* InGaZnO4 in the amorphous phase, Zn atom (bonded to 5 O; to 4 O without the defect; 3.19 Å from the defect) at an O vacancy holding one H (charge +1; as H on metal; the missing O was bonded to 1 In, 2 Ga and 1 Zn; nearest metals Zn at 2.0 Å, Ga at 2.2 Å, In at 2.3 Å, Zn at 3.3 Å and Ga at 3.4 Å): LAK on r²SCAN geometries (remark: such values missed their lab check; a learned potential made the glass; includes a lasting rearrangement of the glass) zinc-67 quadrupolar coupling C_Q 19.3 MHz